Computed values

Ag2 Ca1 Ge2 in I4/mmm
functional: WC
average DOS within approximately ±0.2 eV of the Fermi level: 0.299 states/eV per atom